Simulation summary

| Formula | Case | Theory | Remark | Ground-state IAO charge of Ge [e] |
|---|---|---|---|---|
| coherently strained Si<sub>0.5</sub>Ge<sub>0.5</sub> on (001) silicon | Ge atom (bonded to 1 Si at 2.40 Å and 2 Ge at 2.46 to 2.51 Å; 3.5 Å from the defect's centre; 3.2 Å into the Si0.5Ge0.5 from the interface) at a Ge vacancy (charge -2; 0.7 Å into the Si0.5Ge0.5 from the interface) in a stack | HSE06 | one small model of the interface | -0.15 |
| SiO<sub>2</sub> on strain-relaxed Si<sub>0.25</sub>Ge<sub>0.75</sub>(001) | Ge atom (bonded to 1 Si at 2.47 Å and 2 Ge at 2.47 to 2.48 Å; 0.0 Å from the defect's centre; 0.5 Å into the Si0.25Ge0.75 from the interface) at a Ge dangling bond (backed by two Ge and one Si) (charge 0; spin moment 1 μB; 0.5 Å into the Si0.25Ge0.75 from the interface) in a stack | HSE06 | one small model of the interface; the alloy is an ordered stand-in | -0.07 |
| Al<sub>2</sub>SiO<sub>5</sub>/GaN(0001) interface | added Ge atom (bonded to 3 N at 1.80 to 1.81 Å; 1.3 Å into the GaN from the interface at the Ga face (0001) of GaN) at a Ga dangling bond (backed by three N) with Ge in place of the Ga (charge +2; 1.3 Å into the GaN from the interface at the Ga face (0001) of GaN) in a stack | HSE06 | one small model of the interface | 1.33 |
| SiO2 on Si0.75Ge0.25(001) strained to Si | Ge atom (bonded to 3 Si at 2.40 to 2.55 Å; 2.0 Å from the defect's centre; 7.3 Å into the Si0.75Ge0.25 from the interface) at a Ge vacancy (charge 0; 6.3 Å into the Si0.75Ge0.25 from the interface) in a stack | HSE06 | one small model of the interface; the alloy is an ordered stand-in | -0.12 |